First-principles data

Cu₃SnO₄ [I4mm] | r2SCAN+D3(BJ) (remark: doubtful: the cell and its end members may not have kept one structure) | energy relative to the composition-weighted average of SnO and CuO in their P4/nmm forms 34.68 meV per atom